Calculated properties

Q: What does PBEsol give for Hf4CoZn (space group #123)?
A: The atomic volume is 18.0 Å³/atom.

Task: estimate the PBEsol result for Mg4SnSe3Te2 (space group #8).
Answer: atomic volume 23.7 Å³/atom

Task: estimate the PBEsol result for NiCu2Zn3 (space group #123).
Answer: atomic volume 12.0 Å³/atom

Q: What does PET-OMat-S (machine-learned potential) give for Sr2CaIr (space group #62)?
A: The atomic volume is 33.8 Å³/atom.

Q: What does PET-OMat-S (machine-learned potential) give for Ni3Cu (space group #166)?
A: The atomic volume is 11.0 Å³/atom.

Q: What does PBEsol give for Mn2Pd3Au6 (space group #12)?
A: The atomic volume is 15.9 Å³/atom.

Task: estimate the PET-OMat-S (machine-learned potential) result for V2Au (space group Fmmm).
Answer: atomic volume 14.9 Å³/atom

Q: What does PBEsol give for ordered Hf0.5Ti0.5Se2 (space group #74)?
A: The atomic volume is 22.9 Å³/atom.

Task: estimate the rev-vdW-DF2 result for Zr2Ti2Se5S3 (space group #8).
Answer: atomic volume 22.5 Å³/atom

Q: What does LDA give for CdHg2Te3 (space group #36)?
A: The atomic volume is 34.1 Å³/atom.

Q: What does HSE06 give for Ta9V3Nb2 (space group P1)?
A: The atomic volume is 17.1 Å³/atom.

Q: What does PET-OMat-S+D3(BJ) (machine-learned potential) give for CuAg3Zn2Si2S8 (space group #1)?
A: The atomic volume is 19.7 Å³/atom.